Simulation summary

Task: estimate the r²SCAN+rVV10 result for rhombohedral Rb$_8$OBr$_3$Cl$_3$ (space group R$\bar{3}$m).
Answer: Rb–O nearest-neighbor distance 2.75 Å, Rb–Cl nearest-neighbor distance 3.26 Å and Rb–Br nearest-neighbor distance 3.38 Å

Q: What does r²SCAN+U give for monoclinic Fe$_2$BaNaF$_9$ (space group P2$_1$/c)?
A: The Pugh's ratio B/G is 2.44, the speed of longitudinal sound waves is 4.41 km/s, the S-wave velocity V$_S$ is 2.27 km/s, the average sound speed v$_{avg}$ is 2.54 km/s, the θ$_D$ is 318 K and the κ$_{ph}$,min is 0.88 W/m·K.

Q: What does r2SCAN give for tetragonal SnPd$_2$Tb$_2$ (space group P4/mbm)?
A: The Sn 5p electron count per atom (filled states) is 2.9 and the mean energy of the filled tin 5p states measured from the Fermi level is -2.61 eV.

Q: What does r²SCAN+rVV10 give for orthorhombic BiCdSrK$_2$Sb (space group Pmc2$_1$)?
A: The EFG tensor eigenvalue V$_{zz}$ for Sr is 1.91 ×10²¹ V/m², the EFG asymmetry parameter η at the Sr site is 0.22, the Sr NQCC (absolute value) is 14.1 MHz, the highest nuclear quadrupole resonance frequency of strontium is 2.33 MHz, the EFG tensor eigenvalue V$_{zz}$ for Cd is -5.19 ×10²¹ V/m² and the EFG asymmetry parameter η at the Cd site is 0.81.